First-principles data

LDA gives neutral v_Al in AlNaCs₂F₆ (space group Fm3̄m, No. 225) (vs. pure elements, 40 atoms/cell) (remark: doubtful: it includes the strain energy of another functional's geometry) a formation energy of 17.8 eV.